According to modified Tersoff (force field), hexagonal diamond Si (+1.5% [1-100]/[0001] shear strain) has an energy relative to the unstrained cell of 0.832 meV/atom and a shear stress of 0.887 GPa. At the PET-OMat-S+D3(BJ) (machine-learned potential) level, trigonal Se (space group P3121) (-2.25% biaxial strain in the (10-10) plane) shows an energy relative to the unstrained cell of 3.329 meV/atom and a mean in-plane stress, positive in tension of -0.962 GPa. According to HSE, TaAu (space group P4/nmm, tetragonal) (ε_[100] = -1.2%, uniaxial) (remark: doubtful) has an energy relative to the unstrained cell of 2.063 meV/atom. At the optB86b-vdW level, InGa2AlP4 (space group P-4m2) (+0.5% biaxial strain in the (001) plane) shows an energy relative to the unstrained cell of 0.381 meV/atom and a mean in-plane stress, positive in tension of 0.575 GPa. At the WC level, NiAs-type BaO (space group P63/mmc) (-2.4% uniaxial strain along [1-100]) shows an energy relative to the unstrained cell of 2.838 meV/atom and a uniaxial stress, positive in tension of -1.842 GPa. At the DFT-LDA level, Ge2N2O (space group Imm2) (-0.8% biaxial strain in the (001) plane) shows an energy relative to the unstrained cell of 1.300 meV/atom and a mean in-plane stress, positive in tension of -1.787 GPa. At the PET-OMAD-S (machine-learned potential) level, fluorite-type PtSn2 (biaxially strained by +2.4% in the (110) plane, cell otherwise fixed) shows an energy relative to the unstrained cell of 13.92 meV/atom and a mean in-plane stress, positive in tension of 4.024 GPa. According to HSE, FeNiP (space group P-62m) (+1.8% shear strain between [11-20] and [0001]) (remark: doubtful) has an energy relative to the unstrained cell of 0.737 meV/atom and a shear stress of 1.084 GPa. According to r²SCAN, ScAlN2 (space group P4/mmm, tetragonal) ((001) in-plane biaxial strain of +1.6%) has an energy relative to the unstrained cell of 6.681 meV/atom and a mean in-plane stress, positive in tension of 6.673 GPa. At the PET-MAD-S 1.6+D3(BJ) (machine-learned potential) level, AgCuHgGeSe4 (space group I-4, tetragonal) ((100) in-plane biaxial strain of +0.5%) shows an energy relative to the unstrained cell of 0.159 meV/atom and a mean in-plane stress, positive in tension of 0.221 GPa. At the GFN1-xTB (tight binding) level, NbTi5C6 (space group P-3m1, trigonal) (ε_[0001] = +1.5%, uniaxial) shows an energy relative to the unstrained cell of 2.221 meV/atom and a uniaxial stress, positive in tension of 5.081 GPa. According to PBEsol+U, YVO4 (space group I41/amd) (-3% biaxial strain in the (001) plane) has an energy relative to the unstrained cell of 20.35 meV/atom and a mean in-plane stress, positive in tension of -8.697 GPa. According to r2SCAN+D4, Sr6Ca2N4Se (space group R3m, rhombohedral) ((0001) in-plane biaxial strain of -0.8%) has an energy relative to the unstrained cell of 0.846 meV/atom and a mean in-plane stress, positive in tension of -0.648 GPa. At the MACE-MPA-0 (machine-learned potential) level, Y2CoPtB (space group P4/mmm, tetragonal) ((110) in-plane biaxial strain of -1.5%) shows an energy relative to the unstrained cell of 5.441 meV/atom and a mean in-plane stress, positive in tension of -3.165 GPa. According to GGA-PBEsol, Ba3V2O8 (space group R-3m, rhombohedral) (ε_[1-100] = +0.75%, uniaxial) has an energy relative to the unstrained cell of 0.209 meV/atom and a uniaxial stress, positive in tension of 0.576 GPa. At the PET-OMat-S (machine-learned potential) level, Mn2AlB2 MAB phase (space group Cmmm, orthorhombic) (ε_[100] = +2%, uniaxial) shows an energy relative to the unstrained cell of 3.828 meV/atom and a uniaxial stress, positive in tension of 6.529 GPa. According to GGA-PBEsol, greenockite (CdS) (-1.5% uniaxial deformation along [1-100], cell otherwise fixed) has an energy relative to the unstrained cell of 1.877 meV/atom and a uniaxial stress, positive in tension of -1.298 GPa. According to rVV10, HfSn4S6Se4 (space group P3m1) (+1.5% biaxial strain in the (0001) plane, other dimensions held) has an energy relative to the unstrained cell of 4.670 meV/atom and a mean in-plane stress, positive in tension of 1.947 GPa. According to SevenNet-l3i5 (machine-learned potential), Nb5Mo3 (space group P4/mmm, tetragonal) ((100) in-plane biaxial strain of +1%) has an energy relative to the unstrained cell of 2.252 meV/atom and a mean in-plane stress, positive in tension of 2.036 GPa. At the PET-OMat-S+D3(BJ) (machine-learned potential) level, In3Ga2P3Sb2 (space group R3m) (+2% uniaxial strain along [1-100]) shows an energy relative to the unstrained cell of 1.883 meV/atom and a uniaxial stress, positive in tension of 1.132 GPa. At the GGA-PBEsol level, Ga2S3 (space group Imm2) (+1% biaxial strain in the (001) plane) shows an energy relative to the unstrained cell of 0.810 meV/atom and a mean in-plane stress, positive in tension of 0.749 GPa. According to r2SCAN+D3(BJ), MgBiSbF12 (space group P1) (-1.5% biaxial strain in the (001) plane) has an energy relative to the unstrained cell of 1.175 meV/atom and a mean in-plane stress, positive in tension of -0.959 GPa. According to SevenNet-0 (machine-learned potential), Ge (space group P43212, tetragonal) (biaxially strained by +3% in the (001) plane, cell otherwise fixed) has an energy relative to the unstrained cell of 11.47 meV/atom and a mean in-plane stress, positive in tension of 2.665 GPa. According to PET-OMAD-S (machine-learned potential), Sc8Zr2ZnHg (space group I4/mmm, tetragonal) (+2% uniaxial deformation along [110], cell otherwise fixed) has an energy relative to the unstrained cell of 2.603 meV/atom and a uniaxial stress, positive in tension of 1.842 GPa.